Computed values

| compound | symmetry | system | method | remark | result |
|---|---|---|---|---|---|
| Ca3PbH2 | Cmcm | (110) surface, 20.8 Å film | LDA | doubtful: the gap is so narrow that the bands may be crossed or inverted | calculated electronic band gap 0.05 eV |
| hexagonal Ca$_{2}$RhZn$_{3}$ (10$\bar{1}$0) surface | P6$_{3}$/mmc | 4.6 Å film | HSE06 | doubtful: it includes the strain energy of another functional's geometry | E$_{surf}$ 0.72 J/m2 |
| cubic YScInAl (1 1 0) surface | F$\bar{4}$3m | 12.5 Å film | GGA-PBEsol | - | DOS near E$_{F}$ (about ±0.2 eV) 0.693 states/eV per atom |
| TiPtAl | P63/mmc | neutral Ti vacancy, 36-atom cell | HSEsol | - | DOS near E$_{F}$ (about ±0.4 eV) 0.508 states/eV per atom |
| tetragonal Co$_{2}$NiCu | I$\bar{4}$m2 | - | EAM (force field) | without LO-TO splitting | top zone-centre optical mode 310 cm⁻¹ |
| tetragonal CaAu$_{2}$Si$_{2}$ | I4/mmm | neutral $\mathrm{Vac_{Au}}$, 25-atom cell, from the pure elements | r²SCAN | - | formation enthalpy 0.90 eV |
| triclinic HgAl$_{2}$SeTe$_{3}$ | P1 | neutral $\mathrm{Se_{Te}}$ (site 1 of 3), 35-atom cell | HSE06 | - | calculated largest gap near E$_{F}$ 1.915 eV; calculated energy of the lowest unoccupied state relative to the highest occupied state 1.915 eV |
| monoclinic Ba$_{2}$Zr$_{3}$O$_{8}$ (1 1 0) surface | C2/m | 17.2 Å film | r²SCAN | - | calculated direct band gap 4.367 eV |